r2SCAN gives the monoclinic Hf$_2$CuGe$_2$(100) surface (C2/m) a surface energy of 1.67 J/m².